Computed values

| compound | space group | system | experiment | method | remark | result |
|---|---|---|---|---|---|---|
| chalcopyrite AgAlS2 | I-42d | (110) surface, 9.9 Å film | - | r2SCAN | - | ionization energy 6.3 eV |
| CoPdOSe | R3m | (112̄0) face, 4.8 Å film | - | PBE | - | density of states within about 0.2 eV of the Fermi level 1.071 states/eV per atom |
| Ni₂CoPtSi₄ | Pm | - | - | PBEsol | - | lattice constant a 5.181 Å; lattice constant b 3.361 Å; lattice constant c 5.745 Å; density 8.031 g/cm³; mean distance to the nearest neighbour 2.292 Å; mean distance from Pt to its 10 nearest neighbours 2.559 Å |
| GaInPAs | Cm | (010) face, 10.3 Å film | - | PBE | - | ionization energy 5.1 eV |
| HgTe | F-43m | (110) surface, 4.6 Å film | HgTe (F-43m): electron affinity = 5.5 eV | PBEsol | - | electron affinity 3.7 eV |
| MgSiO3 | C2/m | neutral Mg-on-Si antisite, 30-atom cell, from the pure elements | - | SevenNet-l3i5 (machine-learned potential) | - | defect formation energy 3.8 eV |
| Zn₂HgCdS₄ | Cm | (010) face, 7.9 Å film | - | PBE | - | electron affinity 3.7 eV |
| NiGa2S4 | - | neutral Ni vacancy in a sheet, 28-atom cell | - | PBE | - | net spin moment of the cell 4 μB; largest spin moment on one atom 0.885 μB |
| W3GeSi5 | Fmm2 | (010) surface, 20.7 Å film | - | LDA | - | work function 4.6 eV |
| MoPt | Pmma | - | - | PET-MAD-S 1.6 (machine-learned potential) | - | energy of formation -0.3 eV/atom |
| ZnCuS₂ | P3m1 | point defect Liᵢ⁰, under +2% of biaxial strain in the (0001) plane, 36-atom cell, from the pure elements | - | PBEsol | - | defect formation energy -2.2 eV |
| In | P6₃/mmc | (0001) face, 19.0 Å film | In (I4/mmm): mean surface energy = 0.63 J/m² (generally measured just below the melting point) | rSCAN | doubtful: it includes the strain energy of another functional's geometry | surface energy 0.3 J/m2 |
| WNb₃Hf₂N₆ | P3m1 | point defect W_Hf⁰ (site 1 of 2), 48-atom cell | - | PBE | - | mean outward shift of the defect site's first shell of neighbours -0.043 Å; largest shift of a host atom 0.046 Å |
| HfTaN2 | P-6m2 | neutral N vacancy, 36-atom cell, from the pure elements | - | r2SCAN | - | defect formation energy 3.3 eV |
| MoWSeTe₃ | P3m1 | point defect V_Te⁰ (site 3 of 3), 24-atom cell | - | HSE06@PBE | doubtful | theoretical widest gap near the Fermi level 0.595 eV |
| GeBi₂Sb₂Te₇ | P3m1 | - | - | rev-vdW-DF2 | - | lattice constant a 4.350 Å; lattice constant c 23.66 Å |